- rhombohedral Ta2Au2C [R-3m, rhombohedral]: SevenNet-l3i5 (machine-learned potential) formation energy per atom -0.40 eV per atom